Computed values

Within ωB97X-V, the saddle point for the gas-phase WOF4 + H2O → W(OH)2F4 addition (singlet-state reaction) is found to have a breaking H–O bond length of 1.24 Å, a Mayer bond order of the breaking H–O bond of 0.41, an interatomic distance R(W-O) of the incipient bond of 2.06 Å, a Mayer bond order of the forming W-O bond of 0.73, an interatomic distance R(H-O) of the incipient bond of 1.21 Å and a Mayer bond order of the forming H-O bond of 0.47.
An In atom (bonded to 4 O; to 5 O without the defect; 2.32 Å from the defect) at an O vacancy (charge +2; the missing O was bonded to 1 In and 2 Zn; nearest metals In at 2.3 Å, Zn at 2.5 Å, Zn at 2.8 Å, Ga at 3.2 Å and Ga at 3.4 Å) in amorphous InGaZnO4 with a low mass density of 4.75 g cm⁻³ was studied in r2SCAN (remark: such values missed their lab check, which had only other elements; a learned potential made the glass), where its ¹¹⁵In quadrupole coupling C_Q (eQV_zz/h) equals 469 MHz and its asymmetry parameter η of the electric field gradient tensor equals 0.65.
CHN4⁻ binding to [Ga(H2O)6]³⁺ in water (giving [Ga(CHN4)(H2O)5]²⁺ + H2O) (ligand, in any protonation state: tetrazolate) was studied in ωB97M-V/SMD//B3LYP-D4 with 12 explicit outer waters (remark: this method missed its lab check; the method's mean absolute error on like measurements is 1.8 log units), where its lg K for complex formation at 25 °C equals 3.9 and its standard free energy of reaction (ΔG°_r, 25 °C) equals -22.3 kJ mol⁻¹.
Within r2SCAN with semicore states, an O atom (bonded to 3 In at 2.04 to 2.12 Å) in amorphous In-Ga-Zn oxide (In:Ga:Zn = 3:1:2) (defect-free, quenched sample 5) (remark: such values missed their lab check; a learned potential made the glass) is found to have an electric quadrupole coupling constant C_Q of the O-17 nucleus of 3.70 MHz.
NaCl-type MgO with 4 Be substituted for Mg per 16 formula units ((001) epilayer at 0% biaxial strain, single SQS cell of P1 symmetry) was studied in PBEsol (remark: not checked against measurements), where its calculated VBM–CBM gap equals 4.50 eV.
One H2 molecule in amorphous SiOCN with 11% H (modelled as Si40O40N18C10H14) (at one cell's bottleneck, in a ring of 11 Si, 5 N and 6 O atoms, centred 1.84 Å from the nearest atom of the undisturbed glass, closest contact H to H 1.86 Å) was studied in r2SCAN+rVV10 (remark: the glass is a bond-switching model; one of the path's saddles is unconfirmed, so the barrier may be too low), where its length of the activated jump equals 3.9 Å, its largest net host-atom displacement for the hop across the barrier equals 0.0 Å, its barrier height of that single hop above the higher of its two minima, at coarser numerical settings equals 0.06 eV and its ΔE‡ for that one hop from the deeper to the shallower site (coarser settings) equals 0.13 eV.
Within r2SCAN, cleavage along the (311) plane of magnesium aluminum oxide (MgAl2O4) (space group Fd-3m, no. 227) (spinel structure, a cut that shares one atomic plane's atoms between the two sides, with O outermost on both sides) (remark: may depend on the slab's thickness; this cut was chosen for its relaxed work, and a flat one may break fewer bonds) is found to have a maximum local magnetic moment at large rigid separation of 0.32 μ_B.
atomic Zn adsorbed on Ni(111) was studied in RPBE//rev-vdW-DF2 (remark: the same calculation in rev-vdW-DF2 missed its lab check on binding energies), where its free energy of adsorption with harmonic vibrational contributions at 200 °C and 10 Pa equals -0.11 eV, its free energy of adsorption with harmonic vibrational contributions at 300 °C and 10 Pa equals 0.09 eV and its free energy of adsorption with harmonic vibrational contributions at 400 °C and 10 Pa equals 0.29 eV.
An O atom (bonded to 2 In and 1 Zn; 3.00 Å from the defect) at interstitial H (charge +1; as a hydroxyl; nearest metals Zn at 2.6 Å, In at 2.7 Å, In at 2.7 Å, In at 2.9 Å and Zn at 2.9 Å) in amorphous indium gallium zinc oxide with an atomic ratio of In:Ga:Zn = 5:1:6 was studied in r2SCAN (remark: such values missed their lab check; a learned potential made the glass), where its electric quadrupole coupling constant C_Q of the O-17 nucleus equals 4.05 MHz and its asymmetry parameter η of the electric field gradient tensor equals 0.73.
A Pd-for-Si substitution in alpha-quartz silicon dioxide (space group P3_221, no. 154) (spin magnetic moments of 0 and 1 μB in charge states -2 and -3, respectively) was studied in HISS (remark: a lower electronic state was found; an unsure charge correction; one vibration describes it poorly; a lower state was found; such values missed their lab check), where its Huang–Rhys S of the final charge state -2 after a vertical transition at the geometry of charge state -3 equals 82, its effective harmonic phonon energy of the q = -2 potential energy curve in the -2/-3 configuration coordinate diagram equals 19 meV, its Huang–Rhys S of the final charge state -3 after a vertical transition at the geometry of charge state -2 equals 86, its effective harmonic phonon energy of the q = -3 potential energy curve in the -2/-3 configuration coordinate diagram equals 18 meV and its 0 K emission peak width (FWHM) for capture of a VBM hole by the -3 charge state equals 0.53 eV.
Within a collision-limit estimate on PBE0-D3(BJ), the gas-phase reaction ZrCl3(NEtMe) → ZrCl3 + NEtMe (remark: not checked against measurements) is found to have a log10 of an upper bound on the high-pressure rate constant in s⁻¹ at 200 °C of -21.2, a log10 of an upper bound on the high-pressure rate constant in s⁻¹ at 300 °C of -14.2 and a log10 of an upper bound on the high-pressure rate constant in s⁻¹ at 400 °C of -9.2.
the gas-phase reaction GaH2(iBu) → GaH2 + iBu was studied in ωB97M(2)//PBE0-D3(BJ) (remark: not checked against measurements), where its bond dissociation energy at 298 K (as an enthalpy) equals 307.8 kJ mol⁻¹.
Within rev-vdW-DF2, Al in place of one Ni atom 0.2 Å below the Al/Ni-terminated NiAl(110) surface is found to have a height of the aluminum atom over the uppermost atoms of the pristine surface of 0.44 Å, an off-center displacement of Al of 0.63 Å, a d_Al–Al (Al atom to closest Al) of 2.64 Å, a shortest Al–Ni distance of 2.75 Å, a net charge on aluminum (Bader partitioning) of 0.08 e and a largest atomic displacement in the host lattice of 0.20 Å.
the gas-phase electron–GeH(NH2)3 collision process yielding the Ge(NH2)3⁺ fragment ion, a neutral H atom and 2 free electrons was studied in PBE0-D3(BJ)//ωB97X-D3(BJ) (remark: not checked against measurements), where its thermodynamic energy threshold E_thr at 0 K equals 9.35 eV.
Within RPBE//rev-vdW-DF2, O3 adsorbed on Ir(111) with an O precoverage of 5.8 nm⁻² (slab area 1.03 × 10⁻¹⁴ cm² per cell) (remark: the same calculation in rev-vdW-DF2 missed its lab check on clean surfaces; an adsorbed state may be short-lived; it may split as it lands) is found to have an adsorption energy, with more negative values meaning stronger binding of -1.47 eV and a coverage-induced change in adsorption energy from the clean surface (positive if weaker) of 0.27 eV.
A Ga atom (bonded to 4 N at 1.89 to 2.33 Å and 1 H at 1.94 Å; bonded to the added H; 1.7 Å into the Al0.25Ga0.75N from the interface at the N face (000-1) of GaN) at interstitial H (charge +1; 0.2 Å into the GaN from the interface at the N face (000-1) of GaN) in a stack of Al0.25Ga0.75N grown pseudomorphically on GaN(0001) was studied in PBEsol ΔSCF on HSE06 geometries (remark: atoms' shifts narrowly missed their lab check; one small model of the interface; the alloy is an ordered stand-in), where its EB(Ga 2p, with defect) − EB(Ga 2p, same atom without defect) equals 1.05 eV, its Ga 2p chemical shift due to initial-state effects, relative to the same atom in the defect-free system equals 1.18 eV and its final-state (screening) contribution to the Ga 2p binding energy shift relative to the same atom in the defect-free structure equals -0.13 eV.
the CsCl-type RuAl(110) / 3.2 C atoms per nm² / CsCl-type RuAl(110) junction (listed from the bottom up, close-packed rows parallel) was studied in r2SCAN (remark: an idealized interface; a lower structure may exist), where its areal Bader charge density of the C equals -5.1 e/nm².
Within HSE06 on r2SCAN+rVV10 geometries, antipolar orthorhombic (Pbca) HfO2 with Y on 6.25% of the cation sites, compensating vacancies on 1.56% of the O sites and uncompensated vacancies on 1.56% of the O sites (stress-free, one quasi-random Hf30Y2O62 cell) (remark: not checked against measurements) is found to have a calculated VBM–CBM gap (counting any defect levels) of 2.29 eV.
gaseous RuOF (10 Pa mixed with 100 Pa of N2) was studied in unimolecular rate theory on CCSD(T)//PBE0-D3(BJ) (remark: the same calculation in ωB97M-V missed its lab check on main-group rates; the fastest channel needs a change of spin, so may be far slower; the program warned about an electronic state; a ground state's spin is unsure; a large T1 diagnostic; spin-orbit coupling is treated only roughly), where its log₁₀ k_uni,tot (s⁻¹), upper bound for one-step decomposition at T = 100 °C equals -54.8, its log₁₀ k_uni,tot (s⁻¹), upper bound for one-step decomposition at T = 200 °C equals -41.2, its log₁₀ k_uni,tot (s⁻¹), upper bound for one-step decomposition at T = 300 °C equals -32.4 and its log₁₀ k_uni,tot (s⁻¹), upper bound for one-step decomposition at T = 400 °C equals -26.2.
the gas-phase EI fragmentation pathway IrOBr + e⁻ → IrO + Br⁺ + 2e⁻ was studied in ωB97M-V//ωB97X-D3(BJ) (remark: not checked against measurements; unsure, as CCSD(T) disagrees; a ground state's spin is unsure), where its thermodynamic energy threshold E_thr at 0 K equals 15.02 eV.
An Au-for-Hf substitution in monoclinic hafnia was studied in DD-RSH-CAM, where its d_min(Au–O), q = -3 equals 1.98 Å and its Au dopant offset from the lattice site at q = -3 equals 1.19 Å.
Within scalar-relativistic r2SCAN, a free pair of neutral nitrogen and cadmium atoms (pair potential normalized to the Coulomb repulsion of the bare nuclei, lowest electronic state obtained) (remark: not checked against measurements) is found to have a φ(r = 1.6 Å) of 0.000937, a φ(r = 1.8 Å) of 0.000333, a φ(r = 2 Å) of -1.03e-05 and a φ(r = 2.2 Å) of -0.000125.
Interstitial Al in RhAl (space group Pm-3m) was studied in PBEsol (remark: the same calculation in r2SCAN missed its lab check on diffusion in compounds; a lower path may exist), where its migration energy barrier equals 0.27 eV and its activation energy for diffusion (formation + migration), stoichiometric crystal at 300 °C equals 8.07 eV.
O_i in a-In-Ga-Zn-O (In:Ga:Zn = 1:1:4) (at a site where it rests at charge 0 as a peroxide ion, with O bonded to Ga at 1.87 Å, Zn at 2.01 Å, and O bonded to In at 2.10 Å, Ga at 2.16 Å) was studied in HSE06 (relaxed in HSE06) (remark: a learned potential made the glass; not checked against measurements, and a related check on crystals missed; one site in one model; includes a lasting rearrangement of the glass), where its E_CBM - E(0/−) equals 1.43 eV, its E_CBM - E(−/2−) equals 1.80 eV, its E(0/2−) - E_VBM equals 0.84 eV, its E(0/−) - E_VBM equals 1.03 eV and its E(−/2−) - E_VBM equals 0.65 eV.
A Si atom (bonded to 1 O at 1.65 Å and 3 Si at 2.31 to 2.38 Å; 1.7 Å from the defect's centre; 1.2 Å into the Si from the interface) at an O vacancy with added H (charge -1; 1.1 Å into the Si from the interface) in a stack of SiO2/Si(001) (model 2) was studied in HSE06 ΔSCF (remark: atoms' shifts narrowly missed their lab check; one small model of the interface; the passivant doesn't stay bonded at the defect; the frozen core made Si's shifts 12% too large in test molecules), where its EB(Si 2p, with defect) − EB(Si 2p, same atom without defect) equals -1.26 eV.
A B-for-Al substitution adjacent to H in an interstitial position in 2H-aluminum nitride (charge +1, atom: N with 1 H at 1.01 Å and 3 Al at 1.88 to 1.90 Å, 1.0 Å from the defect) was studied in r2SCAN, where its N Bader charge q (ground state) equals -1.99 e and its shift in the QTAIM atomic charge of N from its value in the defect-free crystal equals 0.41 e.
the reaction PtCl4(g) → PtCl3(g) + Cl(g) was studied in PBE0-D3(BJ)//ωB97X-D3(BJ) (remark: not checked against measurements), where its bond cleavage energy at 0 K equals 1.94 eV.
D019 WIr3 (space group P63/mmc) was studied in r2SCAN + Boltzmann transport with electron-phonon scattering (remark: this method missed its lab check), where its electron-phonon resistivity at 295 K along [100] equals 19.5 uOhm cm, its electron-phonon resistivity at 295 K along [001] equals 15.5 uOhm cm, its electron-phonon resistivity ρe-ph at 295 K (inverse of the orientationally averaged conductivity) equals 17.9 uOhm cm and its λ_mfp at 295 K, from ρλ/ρe-ph equals 5.80 nm.
The reaction NH2* + triazole → C2H2N3* + NH3 (triazole = 1,2,4-triazole) on non-crystalline Si3N4 with 4.3 surface NH2 and 4.3 surface NH per square nanometer (1.16 nm² of surface per supercell) was studied in HSE06-D3(BJ)//r2SCAN+rVV10 (remark: not checked against measurements; its edge-sharing tetrahedra may be unusually reactive; one patch of a glass that a learned potential made; the slab has a lower form), where its ΔE, separated reactants → adsorbed products equals -0.80 eV, its reaction energy from the separated reactants to the separated products equals -0.33 eV and its E_des of the gaseous product equals 0.46 eV.
dissociative electron attachment to gas-phase MoOClI yielding Cl⁻ and MoOI was studied in PBE0-D3(BJ)//ωB97X-D3(BJ) (remark: not checked against measurements), where its thermodynamic energy threshold E_thr at 0 K equals 0.90 eV.
Within PBE0-D3(BJ) on r2SCAN+rVV10 geometries, one N2 molecule in ZrO2 in the amorphous state (bottleneck of one cell, ring = 5 Zr + 5 O, d(bottleneck center–nearest atom) = 1.2 Å in the unperturbed host, guest–host d_min = 2.21 Å for N···O) (remark: not checked against measurements; a learned potential made the glass; bonds of the glass change; for the intact gas, which may also react with the glass) is found to have an activation energy for permeation, from the gas phase to the top of the easiest path through the glass of 5.17 eV and a diffusion energy barrier ΔE_diff (top of the easiest pathway through the glass, with the lowest-energy site as zero) of 4.22 eV.
Within r2SCAN+rVV10, Pca2₁ ZrO2 with 3.12% Mg on cation sites, compensated by vacancies on 1.56% of O sites ((001) film with εxx = εyy = +3% in the film plane, one Zr31MgO63 SQS supercell, all polar units switched together via the tetragonal phase) (remark: not checked against measurements; the tetragonal structure is no minimum here, so the path may pass by others) is found to have a relative energy of the reversed state (initial state = 0, dopants not redistributed) of 7.9 meV per formula unit and a Ps along c (ΔP/2) of 36.6 μC/cm².